Computed values

| crystal | case | theory | remark | result |
|---|---|---|---|---|
| step BH3* → BH2* + H* on hfac-precovered Ir(111) (1.9 hfac/nm²) | 1.61 nm² cell, hfac: hexafluoroacetylacetonate | harmonic transition-state theory on r2SCAN+rVV10//rev-vdW-DF2 | the same calculation in rev-vdW-DF2 missed its lab check on clean surfaces' barriers; no saddle was found on the path | log10 of the forward rate constant in s⁻¹ (200 °C) 12.5; log10 of the forward rate constant in s⁻¹ (300 °C) 12.9; log10 of the forward rate constant in s⁻¹ (400 °C) 13.1; log10 of the backward rate constant in s⁻¹ (300 °C, per site at unit coverages) 12.7 |
| reaction Co(acac)2* → Co(acac)* + acac* on Co/Si-terminated CoSi(100) precovered with 3.8 I per nm² | 1.56 nm² cell, acac: acetylacetonate | harmonic transition-state theory on RPBE//rev-vdW-DF2 | the surface itself rearranges; the search may have missed a lower arrangement of the layer; a lower path may have been missed; only an estimate, as no saddle converged; may be too fast, as any rise to the separated fragments isn't counted | log10 of the reaction probability per collision from the gas (300 °C, if the layer doesn't block it) -20.1 |
| reaction of OH⁻(aq) with the low-k SiOCH model cluster Si(OH)3-CH3 that cleaves the Si–C bond | microsolvated by 2 extra waters, 1 mol/L etchant, associative route | LC-ωPBE-D3(BJ)/SMD//B3LYP-D4 | this method missed its lab check; B3LYP-D4 and ωB97M-V disagree, so the saddle may be misplaced | Gibbs energy barrier at 25 °C (largest rise from the reactants or any minimum reached first) 133.8 kJ/mol; log10 of the Eyring rate per bond in s⁻¹ (25 °C, 1 mol/L of etchant) -10.7 |
| gaseous Ti(NH2)(NMe2)2 | name: amidobis(dimethylamido)titanium | binary-encounter-Bethe (BEB) theory on G0W0 levels//ωB97X-D3(BJ) | not checked against measurements | total electron-impact ionization cross section at 8 eV 0.163 Å²; total electron-impact ionization cross section at 10 eV 1.05 Å²; total electron-impact ionization cross section at 12 eV 2.32 Å²; total electron-impact ionization cross section at 15 eV 4.81 Å²; total electron-impact ionization cross section at 20 eV 10.2 Å²; total electron-impact ionization cross section at 30 eV 17.8 Å² |